Calculated properties

According to rev-vdW-DF2, the band of the antisymmetric N-C stretch of CH3 bonded to N (mixed with the rock of CH3 bonded to N; bend of OH bonded to Si; the lower in wavenumber of 2 such; one mode per cell) at the reacting site after the step O-H* + HfCp(NMe2)3 → O-Hf(C5H5)(NMe2)2* + HNMe2 on α-cristobalite SiO2(101) with 4.9 single silanols per nm² (1.6 nm² cell) (remark: the product may have lower forms) has a mean length of the stretching bonds of 1.467 Å.